First-principles data

[r²SCAN] orthorhombic Nb1 O6 Rb2 Ta1 (space group Pmm2), at 20 GPa (remark: doubtful): orientationally averaged effective hole mass (harmonic average) = 1.344 m_e